DFT results

When In1 N2 Y1 (No. 6) is calculated with PBEsol (remark: doubtful), the hole mass (harmonic mean over directions) is 0.576 m_e. When Al1 In1 N4 Sc2 (No. 115) ([100] axis strained by -2.25%, remaining dimensions unchanged) is calculated with PBE, the hole mass (harmonic mean over directions) is 1.069 m_e, the energy relative to the unstrained cell is 5.723 meV/atom and the uniaxial stress, positive in tension is -5.746 GPa. When Ca6 Ga1 N5 (No. 193) is calculated with PBEsol+D3, the hole mass (harmonic mean over directions) is 2.236 m_e. When Al2 B2 O7 Pb1 (No. 155) is calculated with r2SCAN, the hole mass (harmonic mean over directions) is 3.154 m_e. When GeSi2N4 (Pm) (-3% uniaxial strain along [001]) is calculated with PBE, the hole mass (harmonic mean over directions) is 1.132 m_e and the uniaxial stress, positive in tension is -7.536 GPa. We ran LDA on Li4PCl (R-3m) and found that its hole mass (harmonic mean over directions) is 0.448 m_e. When a two-dimensional crystal of ordered GeS₁.₅Se₀.₅ (in the Sn₂S₃Se lattice) is calculated with r2SCAN, the hole mass (harmonic mean over directions) is 0.550 m_e. When Cd3 Mg1 O8 Sn2 (No. 6) is calculated with PBEsol (remark: doubtful), the hole mass (harmonic mean over directions) is 2.845 m_e. When a two-dimensional crystal of tungsten(IV) selenide is calculated with PBEsol+SOC, the hole mass (harmonic mean over directions) is 0.342 m_e. When Ge2 Se1 Sn2 Te3 (No. 6) is calculated with LDA (remark: doubtful: the gap is so narrow that the bands may be inverted), the hole mass (harmonic mean over directions) is 0.320 m_e. We ran PBE on lutetium orthotantalate (No. 65) (remark: doubtful) and found that its hole mass (harmonic mean over directions) is 2.248 m_e. When GeTi3O8 (Pmmm) (on the lattice of HfTi3O8) is calculated with r2SCAN, the hole mass (harmonic mean over directions) is 2.000 m_e. We ran PBEsol+D3(BJ) on sodium azide (No. 12) (at 1.5 GPa) and found that its hole mass (harmonic mean over directions) is 2.262 m_e. We ran PBE+D3(BJ) on Mo2Se3Te (P3m1) and found that its hole mass (harmonic mean over directions) is 1.153 m_e. We ran r2SCAN on Ba1 O6 Sn1 Zr2 (No. 25) ((010) in-plane biaxial strain of -2.4%) (remark: doubtful) and found that its hole mass (harmonic mean over directions) is 1.642 m_e. When Al2 In2 O1 S5 (No. 5) is calculated with PBE, the hole mass (harmonic mean over directions) is 0.512 m_e. We ran LAK on ordered Sn₀.₂Si₀.₈C (No. 160) ((0001) in-plane biaxial strain of -1.5%) and found that its hole mass (harmonic mean over directions) is 0.626 m_e, its energy relative to the unstrained cell is 8.871 meV/atom and its mean in-plane stress, positive in tension is -8.180 GPa. We ran PBEsol on SrSi6N8 (Imm2) (-4.5% uniaxial strain along [001], other dimensions held) (remark: doubtful) and found that its hole mass (harmonic mean over directions) is 1.322 m_e. When ordered In₀.₇₅Sc₀.₂₅N (No. 156) is calculated with r2SCAN, the hole mass (harmonic mean over directions) is 0.377 m_e, the shear modulus (Hill average) is 54.10 GPa, the Young's modulus (Hill average) is 144.1 GPa, the elastic constant C11 is 227.4 GPa and the elastic constant C12 is 116.8 GPa. When LuYTa2O8 (C2) is calculated with revPBE, the hole mass (harmonic mean over directions) is 1.868 m_e. We ran PBEsol on K1 O6 Sc1 Sn2 (No. 38) and found that its hole mass (harmonic mean over directions) is 1.563 m_e. When scandium orthotantalate (No. 60) (in the AlTaO₄ lattice) is calculated with PBE, the hole mass (harmonic mean over directions) is 1.982 m_e. When a two-dimensional crystal of S1 Se1 Sn1 is calculated with PBEsol, the hole mass (harmonic mean over directions) is 0.421 m_e. When Li1 Na1 Nb2 O6 (No. 146) (under uniaxial strain of -2.4% in the [0001] direction) is calculated with GLLB-SC, the hole mass (harmonic mean over directions) is 3.440 m_e. When O6 Pb1 Sr2 Ti1 (No. 123) is calculated with PBE (remark: doubtful), the hole mass (harmonic mean over directions) is 0.548 m_e. We ran r2SCAN+D3(BJ) on bismuth tribromide (No. 182) and found that its hole mass (harmonic mean over directions) is 2.124 m_e. When Ag5FBr4 (I4/mmm) is calculated with PBE (remark: doubtful), the hole mass (harmonic mean over directions) is 8.486 m_e. When Al2 Bi1 La1 O6 (No. 123) is calculated with PBEsol (remark: doubtful), the hole mass (harmonic mean over directions) is 1.228 m_e. We ran revPBE on α-tin(II) sulfide (under uniaxial strain of +0.5% in the [001] direction) and found that its hole mass (harmonic mean over directions) is 0.305 m_e. Measurements on unstrained SnS (orthorhombic, Pnma) find a hole mass of 0.95 m_e (density-of-states). When Al1 Cu2 Ga1 O4 (No. 164) is calculated with PBE (remark: doubtful), the hole mass (harmonic mean over directions) is 4.149 m_e. We ran SCAN on C2 Si1 Ti1 (No. 186) ((112̄0) in-plane biaxial strain of +1.6%) and found that its hole mass (harmonic mean over directions) is 1.449 m_e, its energy relative to the unstrained cell is 7.595 meV/atom and its mean in-plane stress, positive in tension is 6.209 GPa. We ran PBE+D3 on ordered Mg₀.₅Zn₀.₅Br₂ (No. 65) and found that its hole mass (harmonic mean over directions) is 1.186 m_e.